Computed values

We ran r2SCAN on the (211) Mo9NiSi6 surface in No. 121 (NSP calculation) and found that its surface energy per unit area is 2.43 J/m^2.

We ran r2SCAN on the (11-20) Cd2In2O5 surface in No. 160 and found that its surface energy per unit area is 0.90 J/m^2.

When the (100) LiBa8Ag7Te8F8 surface in No. 119 is calculated with r²SCAN+rVV10, the surface energy per unit area is 0.73 J/m^2.

We ran r2SCAN on the (001) Ca7PbTi8O24 surface in No. 119 and found that its surface energy per unit area is 1.14 J/m^2.

We ran r²SCAN+rVV10 on the (20-1) brannerite-type thorium titanate surface and found that its surface energy per unit area is 1.02 J/m^2.

We ran r2SCAN on the (10-17) Ca2Al3Ge surface in No. 166 and found that its surface energy per unit area is 0.84 J/m^2.

When the (10-1) Ba2GaSnN surface in No. 11 is calculated with r2SCAN, the surface energy per unit area is 0.59 J/m^2.

We ran r²SCAN+rVV10 on the (011) Hg3Cd8TcTe12 surface in No. 1 (remark: perhaps lowered by a distortion) and found that its surface energy per unit area is 0.47 J/m^2.

We ran r²SCAN+rVV10 on the (010) surface of Y12Si5S28 in P1 and found that its surface energy per unit area is 0.81 J/m^2.

When the (31-42) surface of Mg4Cd12Te15Se in R3m is calculated with r2SCAN, the surface energy per unit area is 0.44 J/m^2.

When the (010) surface of YWB4 in Pbam is calculated with r²SCAN+rVV10, the surface energy per unit area is 3.00 J/m^2.

When the (11-20) SrLaNi8B2 surface in No. 191 (NSP calculation) is calculated with PBEsol, the surface energy per unit area is 1.98 J/m^2.

We ran r2SCAN on the (100) CuHg2BS4 surface in No. 31 and found that its surface energy per unit area is 0.19 J/m^2.

When the (001) HgBiSb surface in No. 12 is calculated with r²SCAN+rVV10 (remark: perhaps lowered by a distortion), the surface energy per unit area is 0.47 J/m^2.

We ran r²SCAN+U+rVV10 on the (010) face of Cr2O(PO4) in No. 15 (remark: perhaps lowered by a distortion) and found that its surface energy per unit area is 1.41 J/m^2.

We ran r²SCAN+rVV10 on the (111) Pd2Se surface in No. 62 and found that its surface energy per unit area is 0.84 J/m^2.

When the (30-1) Pt2Ge5 surface in No. 15 is calculated with LDA, the surface energy per unit area is 0.96 J/m^2.

We ran r2SCAN on the (101) Ta2Au surface in No. 136 and found that its surface energy per unit area is 2.39 J/m^2.

We ran r2SCAN on the (010) Tl2Cu2SnTe4 surface in No. 42 (remark: may be polar) and found that its surface energy per unit area is 0.32 J/m^2.

We ran r2SCAN on the (001) Ti2CO surface in No. 141 and found that its surface energy per unit area is 1.77 J/m^2.

When the (211) surface of Al2MoO6 in P42/mnm is calculated with r²SCAN+U, the surface energy per unit area is 1.03 J/m^2.

When the (210) cubic perovskite thallium magnesium trifluoride surface is calculated with r2SCAN, the surface energy per unit area is 0.58 J/m^2.

We ran r2SCAN on the (012) Zr15RuO32 surface in No. 1 (remark: may be polar) and found that its surface energy per unit area is 1.27 J/m^2.

When the (011) AgAuSe surface in No. 12 is calculated with r2SCAN, the surface energy per unit area is 0.30 J/m^2.

We ran r2SCAN on the (31-3) AgMg2InS4 surface in No. 8 and found that its surface energy per unit area is 0.56 J/m^2.

When the (1-10) surface of La8Sc7MoO24 in P-1 is calculated with r2SCAN, the surface energy per unit area is 1.29 J/m^2.

When the (20-1) CuZn18W17N36 surface in No. 156 is calculated with r2SCAN, the surface energy per unit area is 1.98 J/m^2.

We ran r2SCAN on the (10-2) Sc3TeS surface in No. 11 and found that its surface energy per unit area is 0.93 J/m^2.

We ran r2SCAN on the (101) surface of Ba8Zn15BeO24 in Fmm2 (remark: may be polar) and found that its surface energy per unit area is 0.89 J/m^2.

We ran r²SCAN+D4 on the (111) VSe2I2 surface in No. 12 and found that its surface energy per unit area is 0.16 J/m^2.

We ran r2SCAN on the (023) HfZr2N4 surface in No. 36 (remark: may be polar) and found that its surface energy per unit area is 1.74 J/m^2.

When the (011) TlGa15Ge8S8 surface in No. 5 is calculated with r2SCAN, the surface energy per unit area is 0.68 J/m^2.